1. α-Mg<sub>3</sub>Bi<sub>2</sub>(11-20) surface, 4.7 Å film: DFT-PBE calculated band gap 1.14 eV; vs experiment: Mg3Bi2 (amorphous): optical gap = 0.42 eV (film, annealed at 200 K, 40.4 at.% Bi, optical absorption)
2. Fe<sub>6</sub>Sn<sub>3</sub>SiGe<sub>2</sub> (No. 156): RPBE density of states within about 0.4 eV of the Fermi level 0.850 states/eV per atom, spin polarisation near the Fermi level -37.40 %, largest spin moment on one atom 1.699 μB
3. w-BN, neutral B vacancy defect, 48-atom cell, N-rich: PET-OMat-S (machine-learned potential) formation energy 5.61 eV
4. niobium telluride (Nb<sub>3</sub>Te<sub>4</sub>) (No. 176), (0001) face, 9.1 Å film: PET-OMAD-S (machine-learned potential) surface energy 0.89 J/m²
5. ScAlB2N4 (P3m1): DFT-PBE volume 9.2 Å³ per atom
6. Si<sub>2</sub>CGe(11-20) surface (No. 160), 8.4 Å film: DFT-PBE work function 4.37 eV
7. potassium silver bromide (KAgBr<sub>2</sub>) (No. 164): DFT (r2SCAN) lattice constant a 4.292 Å, lattice constant c 7.354 Å, density 4.342 g/cm³, mean distance to the nearest neighbour 3.013 Å, shortest distance between two atoms 2.932 Å
8. kalsilite (KAlSiO<sub>4</sub>) (No. 173), Fe replacing Si, 1 in 6: DFT (r2SCAN) lattice constant a 5.163 Å, lattice constant c 8.867 Å, mean distance from the doped site to its 4 nearest neighbours 1.783 Å, change in volume per atom 1.458 %